Simulation summary

Formula, Space group, System, Theory, Remark, Electron effective mass m* [m0], lab value
BaTiS4, C2/c, "+2% biaxial strain in the (100) plane, other dimensions held", WC, -, 2.78, -
Ca2Lu3ScO8, Cm, -, r²SCAN, -, 0.85, -
Ba3HfTi2O9, Amm2, -1.5% biaxial strain in the (010) plane, r²SCAN, -, 1.97, -
Sc2S3, "Fddd, #70", "+1.6% uniaxial strain along [001], other dimensions held", HSE, doubtful, 0.47, -
GeH3BCl5NSi, "P21/m, #11", at 1 GPa, r2SCAN+rVV10, -, 2.34, -
AgCs2Br7, "I4/mmm, #139", on the lattice of Rb2AgBr7, HSE, -, 0.33, -
Ga6AlP3As4, Imm2, -, GGA-PBEsol, -, 0.08, -
ZnS, "P63mc, #186", -1.2% uniaxial strain along [11-20], GGA-PBEsol, -, 0.17, unstrained ZnS (phase not stated): electron mass 0.27 m_e
LiCd2InSe4, I-42m, +1.5% biaxial strain in the (001) plane, HSE, -, 0.17, -
KAu2P, I-42d, "+1.5% biaxial strain in the (001) plane, other dimensions held", HSE, doubtful, 0.22, -
baddeleyite-type TiO2, "P21/c, #14", -, GGA-PBEsol, -, 1.82, "TiO2 (anatase, I41/amd): electron mass 1 m_e (smallest effective mass, slightly oxygen-deficient)"
NaSrHgBi, F-43m, -1.5% biaxial strain in the (001) plane, r²SCAN, -, 0.20, -
BiSeI, "P21/m, #11", +1% biaxial strain in the (100) plane, LAK, -, 0.27, -
Be4CdS3Te2, "Imm2, #44", +3.38% shear strain between [001] and [100], GGA-PBEsol, -, 0.57, -
ordered MgS0.125Se0.875, "P3m1, #156", -, GGA-PBEsol, -, 0.20, -
CdTlSbBr6, "P312, #149", -, HSE, -, 1.08, -